formula	symmetry	method	result
VWPt2	Pmm2	r²SCAN	bulk modulus 291 GPa
CsNaAs2O6	P1	r²SCAN	volume 19 Å³/atom
Sc2Ni2Ga	Immm	r²SCAN	bulk modulus 120 GPa
GdOs3B2	P6/mmm	r²SCAN	formation energy -0.3 eV/atom